Calculated properties

rev-vdW-DF2 run on As-doped Ru(10-10) (one substitutional dopant, site 4.6 Å below the surface) finished: perpendicular height of arsenic measured from the outermost atoms of the clean surface = -4.60 Å, shift of As from its lattice site = 0.01 Å, nearest-neighbor As–Ru distance = 2.66 Å, As Bader charge = -0.05 e, largest host-lattice atomic displacement u_max = 0.05 Å